Q: What does HISS give for TlMgCsCl6 in P312, trigonal?
A: The calculated largest energy gap near the Fermi level is 4.453 eV and the calculated HOMO-LUMO gap is 4.453 eV.

Task: estimate the DD-r2SCANH+SOC result for neutral Hg on the Zn site (site 2 of 7) in ordered Hg0.125Zn0.875Se0.125Te0.875 in Pm, monoclinic (supercell size: 32 atoms).
Answer: calculated largest energy gap near the Fermi level 1.405 eV and calculated HOMO-LUMO gap 1.405 eV

Q: What does PBEsol give for a neutral Rb vacancy in Ag3K2RbSb2 in R-3m, rhombohedral (supercell size: 32 atoms)?
A: The calculated largest energy gap near the Fermi level is 1.164 eV and the calculated HOMO-LUMO gap is 0.000 eV.

Q: What does HSE06 give for a neutral As vacancy (site 1 of 7) in AlGa5InAs7 in R3m, rhombohedral (supercell size: 42 atoms)?
A: The calculated largest energy gap near the Fermi level is 0.231 eV and the calculated HOMO-LUMO gap is 0.000 eV.

Q: What does PBEsol give for MgNaSO4F in C2/c, monoclinic?
A: The calculated largest energy gap near the Fermi level is 5.748 eV and the calculated HOMO-LUMO gap is 5.748 eV.

Q: What does DD-RSH-CAM give for neutral P on the Zn site in ZnFr4P2 in R-3m, rhombohedral (supercell size: 28 atoms) (remark: doubtful)?
A: The calculated largest energy gap near the Fermi level is 0.623 eV and the calculated HOMO-LUMO gap is 0.623 eV.

Q: What does HSE06 give for Pb on the Al site (site 3 of 7) in ordered Ga0.125Al0.875P0.5As0.5 in Cm, monoclinic (x_Pb = 14.3%)?
A: The calculated largest energy gap near the Fermi level is 1.134 eV and the calculated HOMO-LUMO gap is 0.000 eV.

Task: estimate the HSE06 result for ordered Ge0.125Si0.875 in Pmma, orthorhombic.
Answer: calculated largest energy gap near the Fermi level 1.096 eV and calculated HOMO-LUMO gap 1.096 eV